transition-state theory on rev-vdW-DF2//r2SCAN+rVV10 (no better than guessing on published processes) predicts that the initial uptake of tetrakis(dimethylamido)hafnium after the inhibitor (dimethylamino)trimethylsilane (100 Pa; a full layer wherever it stays) on bare W(110) against amorphous Si₃N₄ having 4.3 NH₂ and 4.3 NH sites per nm² (precursor partial pressure 10 Pa) (remark: this method missed its lab check on sticking probabilities; first steps on ideal surfaces, not a film's selectivity; one patch of a glass that a learned potential made; the slab has a lower form; this approach missed its lab check on selectivity; uptake on W(110) may be too high) has a log10 of the uptake rate on W(110) over that on Si3N4 (150 °C) of -11.0, a log10 of the uptake rate on W(110) over that on Si3N4 (250 °C) of -8.9 and a log10 of the uptake rate on W(110) over that on Si3N4 (350 °C) of -7.5.